Calculated properties

- TiAgCu [I4mm]: PBEsol+SOC DOS near EF (about ±0.2 eV) 0.646 states/eV per atom, largest local spin magnetic moment μ_spin 0.314 μ_B, largest single-atom μ_orb (magnitude) 0.003 μ_B
- MnBi2 [Pnnm]: vdW-DF2 (remark: not the ground state; doubtful: it relaxed to a cell whose proportions differ from the given one's by over 8%) DOS near EF (about ±0.2 eV) 0.474 states/eV per atom, spin polarization ratio near the Fermi energy 24.75 %, largest local spin magnetic moment μ_spin 3.463 μ_B
- MnCoAl [P4/nmm]: rMS-RPBEl DOS near EF (about ±0.2 eV) 0.782 states/eV per atom, spin polarization ratio near the Fermi energy -27.03 %, largest local spin magnetic moment μ_spin 1.518 μ_B
- niobium(II) sulfide (NbS) [P-6m2], +2% (10-10) biaxial strain, out-of-plane dimension fixed: PBEsol DOS near EF (about ±0.2 eV) 0.644 states/eV per atom, ⟨vF⟩ 5.583 10⁵ m/s, energy relative to the unstrained structure 16.63 meV/atom, mean in-plane stress σ∥ (positive = tensile) 8.821 GPa
- Ta3W3N4 [P4mm]: HSE06 DOS near EF (about ±0.2 eV) 0.204 states/eV per atom
- AgTaSe3 [Cmcm], on the lattice of AgTaS3: r2SCAN DOS near EF (about ±0.2 eV) 0.083 states/eV per atom
- CrPb2 [P6222]: TASK (remark: not the ground state) DOS near EF (about ±0.2 eV) 0.418 states/eV per atom, spin polarization ratio near the Fermi energy 16.84 %, largest local spin magnetic moment μ_spin 4.369 μ_B
- scandium monoantimonide (ScSb) [P63/mmc], under 1 GPa: PBEsol DOS near EF (about ±0.2 eV) 0.243 states/eV per atom, ⟨vF⟩ 5.110 10⁵ m/s, polarization-averaged intraband plasma energy 2.778 eV, ωp (basal plane) 2.981 eV, c-axis unscreened plasma energy 2.318 eV, mean ρ0 × λ over crystal directions 38.39 10⁻¹⁶ Ω m²